[HISS] m-ZrO₂, Te_O, O site type: 4 × Zr at mean 2.21 Å, spin polarization 0 μB at q = +4 and 1 μB at q = +3 (remark: it has rearranged away from the named sites; one charge is never the lowest (negative U); an unsure charge correction; this method missed its lab check): transition level above valence band (+4/+3) = 3.67 eV, transition level below conduction band (+4/+3) = 2.46 eV
[rev-vdW-DF2] surface reaction cyclo[C(CHC)CCHCHCH]* → cyclo[C(CHC)CCCHCH]* + H* over the Al-terminated (100) plane of RuAl: C-H distance in the transition state (breaking bond) = 1.56 Å, magnitude of the transition state's imaginary frequency (rigid slab) = 1378 cm-1, net Bader charge on the adsorbate in the transition state = -3.44 e, zero-point correction to the forward barrier = -0.19 eV